Sr3Au2Bi2 (C2/m); r2SCAN+rVV10; volume-normalized absorption cross section of a small nanosphere in water (400–700 nm): 16 μm²/μm³; volume-normalized absorption cross section of a small nanosphere in water (700–1350 nm): 9.8 μm²/μm³
BaMgIn2Al (I-4m2); r²SCAN; volume-normalized absorption cross section of a small nanosphere in water (400–700 nm): 13 μm²/μm³; volume-normalized absorption cross section of a small nanosphere in water (700–1350 nm): 5.3 μm²/μm³
Y3PtGa3Sn2 (P-62m); r²SCAN; volume-normalized absorption cross section of a small nanosphere in water (400–700 nm): 12 μm²/μm³; volume-normalized absorption cross section of a small nanosphere in water (700–1350 nm): 4.4 μm²/μm³
MoPdPt (Pnma); r²SCAN; volume-normalized absorption cross section of a small nanosphere in water (400–700 nm): 7.4 μm²/μm³; volume-normalized absorption cross section of a small nanosphere in water (700–1350 nm): 3.3 μm²/μm³